Simulation summary

When the 10 non-hydroxyl O atoms (those within 4 Å of the defect) at interstitial H (charge -1; as a hydroxyl; nearest metals Ga at 2.4 Å, In at 2.8 Å, In at 2.8 Å, Ga at 2.9 Å and Zn at 2.9 Å) in amorphous InGaZnO4 of low density (5.53 g/cm³) is calculated with r2SCAN (remark: not checked against measurements; a learned potential made the glass; it may ionize in a larger cell; metals trap two of the electrons, and in HSE06 such forms are almost never as stable as charge +1; includes a lasting rearrangement of the glass; without the cell's charged background, about 0.2 eV higher per unit of positive charge), the initial-state contribution to the mean oxygen 1s binding-energy shift from the same atoms in the absence of the defect is -0.07 eV. When the etch step (*O)SiF3 + *Si-F → *O-*Si + SiF4(g) (SiF4 leaving, with a neighbour's F; once the site has reacted with 2 HF) on crystalline SiO2 in the α-cristobalite form, (101) face, with 4.9 F atoms/nm² (1.63 nm² cell) is calculated with RPBE//r²SCAN+rVV10 (remark: r2SCAN+rVV10 missed its lab check on desorption), the reaction energy with the separated products as the final state is 2.34 eV and the desorption energy of the product molecule is -0.13 eV.